{"formula": "oxygen vacancy (V_O) in amorphous gallium zinc oxide with Ga:Zn = 1:5", "case": "sample mean", "xc": "HISS", "remark": "a learned potential made the glass; not checked against measurements", "EC − ε(+2/0) with each charge state at its lowest-energy site [eV]": 0.38}